{"formula": "gas-phase reaction e + GeCl2(NH2) → NH2⁺ + GeCl2 + 2e", "xc": "B2GP-PLYP-D3(BJ)//ωB97X-D3(BJ)", "remark": "not checked against measurements", "0 K thermochemical limit for the reaction [eV]": 12.71}
{"formula": "gas-phase dissociative ionization e⁻ + As(tBu)Cl2 → As(tBu)Cl⁺ + Cl + 2 e⁻", "xc": "PBE0-D3(BJ)//ωB97X-D3(BJ)", "remark": "not checked against measurements", "0 K thermochemical limit for the reaction [eV]": 11.12}
{"formula": "the gas-phase dissociative ionization e⁻ + SeOBr2 → SeBr2⁺ + O + 2 e⁻", "xc": "ωB97M-V//ωB97X-D3(BJ)", "remark": "not checked against measurements", "0 K thermochemical limit for the reaction [eV]": 12.34}
{"formula": "electron-impact ion-pair formation from gas-phase TaF5(OH2) giving TaF4(OH2)⁺ and F⁻", "xc": "ωB97M-V//ωB97X-D3(BJ)", "remark": "not checked against measurements", "0 K thermochemical limit for the reaction [eV]": 9.52}
{"formula": "dissociative (e,2e) reaction of gas-phase NHBr2 leading to neutral NBr2 and the H⁺ ion", "xc": "CCSD(T)//ωB97X-D3(BJ)", "remark": "not checked against measurements", "0 K thermochemical limit for the reaction [eV]": 17.10}
{"formula": "electron-impact cracking of Ru(O)H2 gas to Ru(O)H⁺ + H + 2e⁻", "xc": "CCSD(T)//ωB97X-D3(BJ)", "remark": "not checked against measurements; some of this molecule's thresholds have a large triples correction; a ground state's spin is unsure", "0 K thermochemical limit for the reaction [eV]": 11.80}
{"formula": "gas-phase dissociative ionization e⁻ + Mo(NtBu)2H2 → Mo(NtBu)H2⁺ + NtBu + 2 e⁻", "xc": "ωB97M-V//ωB97X-D3(BJ)", "remark": "not checked against measurements; the double hybrid and the other functionals disagree", "0 K thermochemical limit for the reaction [eV]": 11.71}
{"formula": "GeHCl2 + H⁻ channel of DEA to gaseous GeH2Cl2", "xc": "ωB97M-V//ωB97X-D3(BJ)", "remark": "not checked against measurements", "0 K thermochemical limit for the reaction [eV]": 2.61}
{"formula": "electron-impact cracking of RuClBr gas to RuCl⁺ + Br + 2e⁻", "xc": "B2GP-PLYP-D3(BJ)//ωB97X-D3(BJ)", "remark": "not checked against measurements", "0 K thermochemical limit for the reaction [eV]": 11.56}
{"formula": "gas-phase dissociative electron attachment e⁻ + Pd(allyl)(OH) → Pd(OH) + allyl⁻", "xc": "r²SCAN-D4//ωB97X-D3(BJ)", "remark": "not checked against measurements", "0 K thermochemical limit for the reaction [eV]": 2.62}
{"formula": "gas-phase dissociative ionization e⁻ + SiCl(NMe2)2 → Si(NMe2)2 + Cl⁺ + 2 e⁻", "xc": "ωB97M-V//ωB97X-D3(BJ)", "remark": "not checked against measurements", "0 K thermochemical limit for the reaction [eV]": 15.79}
{"formula": "gas-phase dissociative electron attachment e⁻ + YCl2(NEtMe) → YCl2 + NEtMe⁻", "xc": "ωB97M-V//ωB97X-D3(BJ)", "remark": "not checked against measurements", "0 K thermochemical limit for the reaction [eV]": 3.23}
{"formula": "gas-phase ion-pair formation e⁻ + InMe2(CH2SiMe3) → InMe2⁺ + CH2SiMe3⁻ + e⁻", "xc": "r²SCAN-D4//ωB97X-D3(BJ)", "remark": "not checked against measurements", "0 K thermochemical limit for the reaction [eV]": 7.71}
{"formula": "the gas-phase dissociative electron attachment e⁻ + CoS → Co + S⁻", "xc": "CCSD(T)//ωB97X-D3(BJ)", "remark": "not checked against measurements", "0 K thermochemical limit for the reaction [eV]": 1.79}
{"formula": "the gas-phase ion-pair formation e⁻ + LaH2(NH2) → LaH(NH2)⁺ + H⁻ + e⁻", "xc": "B2GP-PLYP-D3(BJ)//ωB97X-D3(BJ)", "remark": "not checked against measurements", "0 K thermochemical limit for the reaction [eV]": 7.50}
{"formula": "the gas-phase dissociative electron attachment e⁻ + GeH2(OMe) → GeH(OMe)⁻ + H", "xc": "PBE0-D3(BJ)//ωB97X-D3(BJ)", "remark": "not checked against measurements", "0 K thermochemical limit for the reaction [eV]": 1.08}